When the (1 0 0) face of α-cristobalite SiO₂ (P4₃2₁2, tetragonal) (d_slab = 7.6 Å) is calculated with PBE (remark: doubtful: it includes the strain energy of another functional's geometry), the specific surface energy is 0.6 J m-2. Measurements on SiO2 (phase not stated) find a mean surface energy of 0.307 J/m² (silica).
When the (1 0 1) face of TlSe-type InTlTe₂ (d_slab = 10.7 Å) is calculated with PW91 (remark: doubtful: it includes the strain energy of another functional's geometry), the specific surface energy is 0.4 J m-2.
We ran PBE on the (1 0 0) face of rutile VO₂ (d_slab = 9.2 Å) and found that its specific surface energy is 0.5 J m-2.
We ran PBE+U on the (1 0 0) face of TiO₂-B (d_slab = 5.8 Å) (remark: doubtful: it includes the strain energy of another functional's geometry) and found that its specific surface energy is 1.3 J m-2. As measured, TiO2 (rutile, P42/mnm) has a mean surface energy of 2.2 J/m² (calorimetry).
When the (1 1 0) face of Zr₃Si (P4₂/n, tetragonal) (d_slab = 7.7 Å) is calculated with r2SCAN, the specific surface energy is 1.8 J m-2.
We ran PBE+D3(BJ) on the (110) surface of Cu (Fm-3m) (8.8 Å film) (remark: doubtful: it includes the strain energy of another functional's geometry) and found that its specific surface energy is 2.5 J m-2. Measurements on Cu (Fm-3m) find a mean surface energy of 1.65 J/m².
We ran PBE on the (0 0 1) face of simple cubic Ge (d_slab = 16.3 Å) and found that its specific surface energy is 0.4 J m-2. Experiment gives Ge (Fd-3m) a surface energy of 1.06 J/m² ({111} implied).
We ran PBE on the (1 1 0) face of GaSb-I (d_slab = 6.5 Å) (remark: doubtful: it includes the strain energy of another functional's geometry) and found that its specific surface energy is 0.5 J m-2.